DFT results

compound	space group	method	modulus of rigidity (G) [GPa]	Young's modulus (Y) [GPa]	Poisson's ratio	theoretical density [g/cm^3]	B [GPa]	Ranganathan–Ostoja-Starzewski anisotropy index
B3 Fe1 Ta1	Cmcm	DFT-r2SCAN	213	505	0.19	10.2	268	0.09
F10 Rb1 Y3	Fm3̄m	DFT-r2SCAN	46.6	120	0.29	4.63	95.7	0.02
Ag2 Mg3 Y1	P6₃/mmc	DFT-r2SCAN	25.4	66.6	0.31	4.85	58.9	0.13
Cu1 In1 O5 P1	Pnma	DFT-r2SCAN	54.7	146	0.33	5.07	142	0.46